Compound	Space group	Case	Functional	Remark	Result
CaRh2Ge2	P4/nmm	-	LDA	-	electronic density of states near the Fermi level (within about 0.2 eV) 0.454 states/eV per atom
Ni6SbTe2	I4mm	-	HSE06	-	electronic density of states near the Fermi level (within about 0.2 eV) 0.373 states/eV per atom
orthorhombic Pd₄Au₅	Immm	-	r2SCAN	-	electronic density of states near the Fermi level (within about 0.2 eV) 0.503 states/eV per atom
monoclinic ScZr₂Au₆	C2/m	(010) slab, t_film = 23.0 Å	HISS	-	electronic density of states near the Fermi level (within about 0.2 eV) 0.330 states/eV per atom
orthorhombic NbTe₃	Cmcm	two-dimensional crystal, 2-layer	LDA	-	electronic density of states near the Fermi level (within about 0.2 eV) 0.450 states/eV per atom
MnRh2Ga	Fm-3m	-	PBEsol	-	electronic density of states near the Fermi level (within about 0.2 eV) 0.631 states/eV per atom; Fermi velocity averaged over the Fermi surface 2.189 10⁵ m/s; spin polarization near the Fermi level 86.78 %; largest single-site spin moment (m_max) 3.405 μB
tetragonal TiTaCu	P4/nmm	-	r2SCAN+D3(BJ)	-	electronic density of states near the Fermi level (within about 0.2 eV) 0.895 states/eV per atom
Li3YAs2	-	(10-10) film, about 11 Å thick (on the ordered crystal's own axes), with In for the outermost Li	PBEsol	-	electronic density of states near the Fermi level (within about 0.2 eV) 0.276 states/eV per atom
monoclinic AuSb₂S₂	P2₁/m	-	r2SCAN+SOC	-	electronic density of states near the Fermi level (within about 0.2 eV) 0.193 states/eV per atom
trigonal WTiSi₂C₄	P3m1	(112̄0) slab, t_film = 7.9 Å	N12	-	electronic density of states near the Fermi level (within about 0.2 eV) 0.291 states/eV per atom
orthorhombic V₂Ni₃	Cmcm	(100) slab, t_film = 19.0 Å	PBEsol	-	electronic density of states near the Fermi level (within about 0.2 eV) 1.101 states/eV per atom; spin polarization near the Fermi level -4.30 %; largest single-site spin moment (m_max) 0.800 μB
rhombohedral SrMgZn₂	R3̄m	(112̄0) slab, t_film = 6.9 Å	HSE06	-	electronic density of states near the Fermi level (within about 0.2 eV) 0.653 states/eV per atom
hexagonal CaY₂Cu₆	P6/mmm	(101̄0) slab, t_film = 18.8 Å	AM05	doubtful	electronic density of states near the Fermi level (within about 0.2 eV) 0.610 states/eV per atom
rhombohedral Ta₄Nb₃	R3̄m	(0001) slab, t_film = 19.8 Å	v2-sregTM	-	electronic density of states near the Fermi level (within about 0.2 eV) 1.293 states/eV per atom
Pt5Sn	Cmmm	-	r2SCAN+SOC	-	electronic density of states near the Fermi level (within about 0.2 eV) 0.729 states/eV per atom
tetragonal Hf₂RhAu₃	P4mm	(110) slab, t_film = 7.4 Å	r2SCAN	-	electronic density of states near the Fermi level (within about 0.2 eV) 0.554 states/eV per atom
rhombohedral CoNi₂Al₄	R3̄m	-	HSE06	-	electronic density of states near the Fermi level (within about 0.2 eV) 0.139 states/eV per atom
Zr2NbAg	P4/mmm	(110) surface, 4.8 Å film	HSE06	-	electronic density of states near the Fermi level (within about 0.2 eV) 0.960 states/eV per atom
monoclinic Y₃CoTe	P2₁/m	-	LDA	-	electronic density of states near the Fermi level (within about 0.2 eV) 0.808 states/eV per atom
hexagonal Sc₆PtTe₂	P6̄2m	(101̄0) slab, t_film = 20.1 Å	HSE06	-	electronic density of states near the Fermi level (within about 0.2 eV) 0.782 states/eV per atom
orthorhombic TiNi₂Cu	Pmmn	(100) slab, t_film = 4.2 Å	AM05	-	electronic density of states near the Fermi level (within about 0.2 eV) 0.699 states/eV per atom
rhombohedral Co₃Cu	R3̄m	(112̄0) slab, t_film = 4.9 Å	HSE06	doubtful: the cells may be in different spin or electronic states, so their differences needn't come from the stated change	electronic density of states near the Fermi level (within about 0.2 eV) 0.189 states/eV per atom; spin polarization near the Fermi level 37.51 %; largest single-site spin moment (m_max) 2.243 μB
MgZnO₂	-	(001) surface slab, t_film ≈ 12 Å, surface ∥ parent {110}_cubic, outermost Zn → Cu	r2SCAN+D3(BJ)	-	electronic density of states near the Fermi level (within about 0.2 eV) 0.209 states/eV per atom; spin polarization near the Fermi level -97.20 %; largest single-site spin moment (m_max) 0.572 μB
orthorhombic Ru₂Co₃	Immm	(110) slab, t_film = 8.4 Å	HSE06	doubtful: the cells may be in different spin or electronic states, so their differences needn't come from the stated change	electronic density of states near the Fermi level (within about 0.2 eV) 0.398 states/eV per atom; spin polarization near the Fermi level 2.45 %; largest single-site spin moment (m_max) 2.205 μB
Zr2Co2Sn	-	(100) film, about 11 Å thick (on the ordered crystal's own axes), with Ir for the outermost Co	HSE06	-	electronic density of states near the Fermi level (within about 0.2 eV) 0.492 states/eV per atom
tetragonal Sc₂PdSi₂	P4/mbm	(100) slab, t_film = 9.5 Å	TM	-	electronic density of states near the Fermi level (within about 0.2 eV) 0.654 states/eV per atom
V2TaNb2C5	C2/m	(100) surface, 13.3 Å film	HSE06	-	electronic density of states near the Fermi level (within about 0.2 eV) 0.230 states/eV per atom
Ru4Ni	Immm	-	vdW-DF-cx	-	electronic density of states near the Fermi level (within about 0.2 eV) 0.980 states/eV per atom
RuAl6Si2	P-62m	(10-10) surface, 5.8 Å film	MS1	-	electronic density of states near the Fermi level (within about 0.2 eV) 0.300 states/eV per atom
orthorhombic Ba₃Al₂GeSi	Imm2	(100) slab, t_film = 10.7 Å	r2SCAN	-	electronic density of states near the Fermi level (within about 0.2 eV) 0.910 states/eV per atom
YHfSb	-	(100) film, about 8 Å thick (on the ordered crystal's own axes)	PBEsol	-	electronic density of states near the Fermi level (within about 0.2 eV) 1.200 states/eV per atom
Hf2CuGe2	C2/m	(010) surface, 3.8 Å film	HSE06	-	electronic density of states near the Fermi level (within about 0.2 eV) 0.467 states/eV per atom